First-principles data

compound	case	functional	remark	result
isolated neutral He–Ni diatomic system	lowest electronic state found, relative to the separated-atom limit	scalar-relativistic Hartree-Fock	not checked against measurements	interaction energy (0.05 Å apart) 11069.5 eV; interaction energy (0.07 Å apart) 6966.7 eV; interaction energy (0.1 Å apart) 4099.5 eV; interaction energy (0.125 Å apart) 2877.5 eV; interaction energy (0.15 Å apart) 2117.5 eV; interaction energy (0.2 Å apart) 1237.4 eV
isolated neutral Au–Bi diatomic system	lowest electronic state found, relative to the separated-atom limit	scalar-relativistic PBE0	not checked against measurements	interaction energy (1 Å apart) 410.5 eV; interaction energy (1.1 Å apart) 263.8 eV
isolated neutral N–W diatomic system	lowest electronic state found, relative to the separated-atom limit	scalar-relativistic PBE0	not checked against measurements; lacks spin-orbit coupling, which matters here	interaction energy (0.8 Å apart) 134.0 eV; interaction energy (0.9 Å apart) 74.27 eV; interaction energy (1 Å apart) 40.07 eV; interaction energy (1.1 Å apart) 20.04 eV; interaction energy (1.2 Å apart) 8.094 eV; interaction energy (1.3 Å apart) 0.999 eV
isolated neutral Ar–Sn diatomic system	lowest electronic state found, relative to the separated-atom limit	scalar-relativistic r2SCAN	not checked against measurements	interaction energy (1.2 Å apart) 71.57 eV; interaction energy (1.3 Å apart) 49.51 eV; interaction energy (1.4 Å apart) 34.10 eV; interaction energy (1.5 Å apart) 23.40 eV; interaction energy (1.6 Å apart) 16.02 eV; interaction energy (1.8 Å apart) 7.479 eV
isolated neutral Kr–Lu diatomic system	lowest electronic state found, relative to the separated-atom limit	scalar-relativistic PBE0	not checked against measurements	interaction energy (3.75 Å apart) 0.022 eV
isolated neutral O–Co diatomic system	lowest electronic state found, relative to the separated-atom limit	scalar-relativistic PBE0	not checked against measurements	interaction energy (0.4 Å apart) 865.7 eV; interaction energy (0.45 Å apart) 601.5 eV; interaction energy (0.5 Å apart) 419.8 eV; interaction energy (0.6 Å apart) 213.1 eV; interaction energy (0.7 Å apart) 114.7 eV; interaction energy (0.8 Å apart) 64.60 eV
isolated neutral Si–Cd diatomic system	lowest electronic state found, relative to the separated-atom limit	scalar-relativistic MP2	not checked against measurements	interaction energy (1.1 Å apart) 67.63 eV; interaction energy (1.2 Å apart) 43.74 eV; interaction energy (1.3 Å apart) 28.77 eV; interaction energy (1.4 Å apart) 19.08 eV; interaction energy (1.5 Å apart) 12.70 eV; interaction energy (1.6 Å apart) 8.187 eV
an isolated pair of neutral C and Y atoms	lowest electronic state found, relative to the separate atoms	scalar-relativistic LDA	not checked against measurements	interaction energy (1.5 Å apart) -2.060 eV; interaction energy (1.6 Å apart) -3.448 eV
isolated neutral Mg–Mo diatomic system	lowest electronic state found, relative to the separated-atom limit	scalar-relativistic ωB97M-V	not checked against measurements	interaction energy (0.5 Å apart) 1007.9 eV; interaction energy (0.6 Å apart) 558.1 eV; interaction energy (0.7 Å apart) 334.3 eV; interaction energy (0.8 Å apart) 215.7 eV; interaction energy (0.9 Å apart) 143.9 eV; interaction energy (1 Å apart) 97.08 eV
isolated neutral Be–La diatomic system	lowest electronic state found, relative to the separated-atom limit	scalar-relativistic CCSD(T)	not checked against measurements	interaction energy (1 Å apart) 54.54 eV; interaction energy (1.1 Å apart) 36.97 eV; interaction energy (1.2 Å apart) 24.86 eV; interaction energy (1.3 Å apart) 16.68 eV; interaction energy (1.4 Å apart) 11.31 eV; interaction energy (1.5 Å apart) 7.844 eV
isolated neutral Ge–Kr diatomic system	lowest electronic state found, relative to the separated-atom limit	scalar-relativistic PBE0	not checked against measurements	interaction energy (2 Å apart) 2.852 eV; interaction energy (2.2 Å apart) 1.230 eV; interaction energy (2.4 Å apart) 0.467 eV; interaction energy (2.6 Å apart) 0.124 eV; interaction energy (2.8 Å apart) -0.015 eV
an isolated pair of neutral Li and Fe atoms	lowest electronic state found, relative to the separate atoms	scalar-relativistic MP2	not checked against measurements	interaction energy (0.3 Å apart) 704.5 eV; interaction energy (0.35 Å apart) 475.8 eV; interaction energy (0.4 Å apart) 333.5 eV; interaction energy (0.45 Å apart) 241.7 eV; interaction energy (0.5 Å apart) 180.0 eV; interaction energy (0.6 Å apart) 104.7 eV
isolated neutral Ag–In diatomic system	lowest electronic state found, relative to the separated-atom limit	scalar-relativistic Hartree-Fock	not checked against measurements	interaction energy (0.35 Å apart) 8849.7 eV; interaction energy (0.4 Å apart) 6107.9 eV; interaction energy (0.45 Å apart) 4416.6 eV; interaction energy (0.5 Å apart) 3289.2 eV; interaction energy (0.6 Å apart) 1881.3 eV; interaction energy (0.7 Å apart) 1079.4 eV
isolated neutral Co–Rh diatomic system	lowest electronic state found, relative to the separated-atom limit	scalar-relativistic LDA	not checked against measurements	interaction energy (0.3 Å apart) 7780.9 eV; interaction energy (0.35 Å apart) 5223.2 eV; interaction energy (0.4 Å apart) 3620.8 eV; interaction energy (0.45 Å apart) 2584.4 eV; interaction energy (0.5 Å apart) 1896.7 eV; interaction energy (0.6 Å apart) 1008.7 eV
isolated neutral Li–Lu diatomic system	lowest electronic state found, relative to the separated-atom limit	scalar-relativistic MP2	not checked against measurements	interaction energy (0.4 Å apart) 669.4 eV; interaction energy (0.45 Å apart) 479.4 eV; interaction energy (0.5 Å apart) 349.5 eV; interaction energy (0.6 Å apart) 196.4 eV; interaction energy (0.7 Å apart) 118.6 eV; interaction energy (0.8 Å apart) 75.41 eV
isolated neutral N–As diatomic system	lowest electronic state found, relative to the separated-atom limit	scalar-relativistic Hartree-Fock	not checked against measurements	interaction energy (0.125 Å apart) 10923.9 eV; interaction energy (0.15 Å apart) 7861.2 eV; interaction energy (0.2 Å apart) 4480.6 eV; interaction energy (0.25 Å apart) 2836.6 eV; interaction energy (0.3 Å apart) 1936.4 eV; interaction energy (0.35 Å apart) 1330.7 eV
isolated neutral Cd–Cs diatomic system	lowest electronic state found, relative to the separated-atom limit	scalar-relativistic MP2	not checked against measurements	interaction energy (2.8 Å apart) 1.099 eV; interaction energy (3 Å apart) 0.624 eV; interaction energy (3.25 Å apart) 0.281 eV; interaction energy (3.5 Å apart) 0.103 eV; interaction energy (3.75 Å apart) 0.016 eV
isolated neutral Cr–Y diatomic system	lowest electronic state found, relative to the separated-atom limit	scalar-relativistic Hartree-Fock	not checked against measurements	interaction energy (1.2 Å apart) 50.36 eV; interaction energy (1.3 Å apart) 33.67 eV; interaction energy (1.4 Å apart) 22.97 eV; interaction energy (1.5 Å apart) 16.06 eV; interaction energy (1.6 Å apart) 11.47 eV; interaction energy (1.8 Å apart) 6.233 eV
an isolated pair of neutral P and Ga atoms	lowest electronic state found, relative to the separate atoms	scalar-relativistic r2SCAN	not checked against measurements	interaction energy (1.1 Å apart) 42.57 eV; interaction energy (1.2 Å apart) 27.50 eV; interaction energy (1.3 Å apart) 17.35 eV; interaction energy (1.4 Å apart) 10.44 eV; interaction energy (1.5 Å apart) 5.796 eV; interaction energy (1.6 Å apart) 2.742 eV
an isolated pair of neutral Ge and Hf atoms	lowest electronic state found, relative to the separate atoms	scalar-relativistic PBE0	not checked against measurements	interaction energy (0.8 Å apart) 460.2 eV; interaction energy (0.9 Å apart) 279.6 eV
isolated neutral N–Ga diatomic system	lowest electronic state found, relative to the separated-atom limit	scalar-relativistic Hartree-Fock	not checked against measurements	interaction energy (0.125 Å apart) 10352.1 eV; interaction energy (0.15 Å apart) 7457.0 eV; interaction energy (0.2 Å apart) 4225.9 eV; interaction energy (0.25 Å apart) 2638.5 eV; interaction energy (0.3 Å apart) 1778.5 eV; interaction energy (0.35 Å apart) 1248.4 eV
isolated neutral Na–I diatomic system	lowest electronic state found, relative to the separated-atom limit	scalar-relativistic LDA	not checked against measurements	interaction energy (1.8 Å apart) 2.365 eV; interaction energy (2 Å apart) -0.923 eV; interaction energy (2.2 Å apart) -2.593 eV
isolated neutral K–Tc diatomic system	lowest electronic state found, relative to the separated-atom limit	scalar-relativistic CCSD(T)	not checked against measurements; less sure, as one determinant describes the pair poorly	interaction energy (2.4 Å apart) 0.399 eV; interaction energy (2.6 Å apart) -0.103 eV
isolated neutral Y–Hf diatomic system	lowest electronic state found, relative to the separated-atom limit	scalar-relativistic LDA	not checked against measurements; lacks spin-orbit coupling, which matters here	interaction energy (1.8 Å apart) 3.216 eV; interaction energy (2 Å apart) -0.723 eV; interaction energy (2.2 Å apart) -2.221 eV; interaction energy (2.4 Å apart) -2.540 eV